Task: estimate the r2SCAN result for hexagonal LiPtSn in #194.
Answer: relative energy of the half-Heusler phase 81 meV per atom

Task: estimate the r2SCAN result for orthorhombic AcPtBi in #62.
Answer: relative energy of the half-Heusler phase -7 meV per atom